When a slab model of the orthorhombic Pca21 ZrO2 (100) surface (free-standing, 6 cation layers) (c-axis polarization, clean 1×2 cell, 1 substitutional Mg on Zr and 1 O vacancy per 51 Å² cell, dopants at mid-thickness) is calculated with LDA on r²SCAN+rVV10 geometries (remark: not checked against measurements; the doped film is only metastable; includes a rearrangement of a face), the solution energy (taking up rock-salt MgO and giving off monoclinic ZrO2) is 1.485 eV per Mg and the magnitude of the change on doping in the vacuum-level step is 0.14 eV.